Simulation summary

## ScTaN2O in Pmc21
MS-B86bl results
theoretical energy band gap: 1.59 eV

## stannite-type CZGeS, -1.5% (001) biaxial strain, out-of-plane dimension fixed
GGA-PBEsol results
strain energy per atom: 4.959 meV/atom
average in-plane stress (σxx + σyy)/2 (tensile > 0): -3.015 GPa

## AlIn₃O₄F₄ in P3m1
GGA-PBEsol results
Debye temperature ΘD from the average sound velocity: 365.0 K

## Mg2Hg2SSe3 in P3m1
GGA-PBEsol results
me*: 0.06 m0